DFT-r2SCAN predicts that MoNi<sub>2</sub>B<sub>4</sub> (No. 71) has an electric field gradient (EFG) V<sub>zz</sub> at molybdenum nuclei of 4.81 ×10²¹ V/m², a η<sub>Q</sub>(Mo) of 0.02, a Mo quadrupolar coupling constant C<sub>Q</sub> (absolute value) of 2.56 MHz, a maximum molybdenum nuclear quadrupole resonance (NQR) frequency of 0.767 MHz, an electric field gradient (EFG) V<sub>zz</sub> at nickel nuclei of 5.18 ×10²¹ V/m² and a η<sub>Q</sub>(Ni) of 0.74.